PET-OMAD-S (machine-learned potential) gives Sn4Ge3Pb3 [R3m] an elastic constant C44 of 13.54 GPa, a highest zone-centre vibration of the computed cell of 205.7 cm⁻¹, a Poisson's ratio (Hill average) of 0.326, a longitudinal speed of sound in a polycrystal of 3.034 km/s, a transverse speed of sound in a polycrystal of 1.542 km/s and an elastic Debye temperature of 160.6 K.

HLE17 predicts that rhombohedral Au₃KNa₂P₂ [R3̄m, No. 166] (+1.5% [11̄00]/[0001] shear strain) has a calculated smallest direct gap of 1.437 eV.